[LDA] CaSeO4 [I41/a], neutral Ca vacancy, 24-atom cell, from the pure elements (remark: doubtful: it includes the strain energy of another functional's geometry): E_form = 11.58 eV
[HSE06@PBE] ordered ZnS0.5Se0.5 (11-20) surface [P3m1], 5.9 Å film: calculated min. direct gap = 3.442 eV
[PBEsol] SiO2, thin film exposing the (110) face, about 9 Å thick, with S for the outermost O: workfunction = 4.04 eV
[revPBE] CdZnSe2 [Pmc21], neutral Se vacancy (site 2 of 2), 32-atom cell, from the pure elements (remark: doubtful: it includes the strain energy of another functional's geometry): E_form = 2.29 eV
[PBEsol] InBNP [P3m1], substitutional Sn impurity at the P site, 11.1% Sn (remark: doubtful): cell spin magnetic moment = 0.138 Bohr magnetons, largest local magnetic moment (spin contribution) = 0.021 Bohr magnetons
[r²SCAN+D3(BJ)] ordered In0.5Ga0.5N [C2/m]: bulk modulus = 215 GPa
[PET-OMat-S (machine-learned potential)] ordered Ge0.125Si0.875 (010) surface [Cmm2], 14.2 Å film, hydrogen-capped: γ (relative to bulk and molecular H2) = 0.351 J m⁻²
[PBEsol] CoCu, thin film exposing the (11-20) face, about 7 Å thick: net magnetic moment μ = 0.84 μB/atom